Sn2PbSi (tin lead silicide) (I-42d, No. 122) | LDA | N(E) within ~0.2 eV of E_F 0.095 states/eV per atom
ZnO2 (zinc oxide) (Pa-3, No. 205), +1% (110) biaxial strain, out-of-plane dimension fixed | r²SCAN (remark: without LO-TO splitting) | highest Γ-point phonon frequency 872 cm^-1
Ba2ZrSnO6 (barium zirconium tin oxide) (Fm-3m, No. 225) | r²SCAN | V/N 14 A^3/atom
ordered Ti0.5Zr0.5VSi (I4mm, No. 107) | GGA-PBEsol | V/N 15 A^3/atom
BaInO3 (Pm-3m) | GGA-PBEsol | N(E) within ~0.4 eV of E_F 0.886 states/eV per atom
cubic CTa, uniaxial [111] strain of +3% | N12 (remark: doubtful) | energy difference ΔE with respect to the unstrained lattice 13.11 meV per atom
ordered Zn0.5Cd0.5Te (Pmc2_1, No. 26) | HSE | V/N 32 A^3/atom
N2OSiTi (Cc, No. 9) | MVS (remark: doubtful) | electron band mass 6.17 mₑ
Ni-Au-Sn compound NiAuSn (I4/mmm, No. 139), uniaxial [100] strain of +1.5% | LDA | N(E) within ~0.2 eV of E_F 0.659 states/eV per atom | energy difference ΔE with respect to the unstrained lattice 1.233 meV per atom | tension-positive uniaxial stress 1.561 GPa
Ga2CS (I-42d), -2.4% biaxial strain in the (100) plane | r²SCAN | energy difference ΔE with respect to the unstrained lattice 11.52 meV per atom | mean biaxial stress (tension positive) -5.029 GPa
W2Nb5 (R-3m) | HSE | computed electronic band gap 0.0 eV
Mg-La-Y compound MgLaY (I4mm, No. 107) | r²SCAN | ρλ along the c-axis 42.50 10⁻¹⁶ Ω m²
ε-Co3N, -2.25% (11-20) biaxial strain, out-of-plane dimension fixed | GGA-PBEsol | magnetic moment 0.5 μB per atom
LaRh2In2B (lanthanum rhodium indium boride) (P4/mmm, No. 123), in the LaCo2In2B lattice | GGA-PBEsol | minimum optical phonon frequency ω_min at the Γ point (imaginary modes negative) 56.18 cm^-1
PtNiTe4 (platinum nickel telluride) (P2/m, No. 10) | rVV10 | N(E) within ~0.4 eV of E_F 0.526 states/eV per atom
ordered MgMnSe0.5Te1.5 (P-4m2, No. 115) | GGA-PBEsol (remark: not the ground state; without LO-TO splitting) | highest Γ-point phonon frequency 291 cm^-1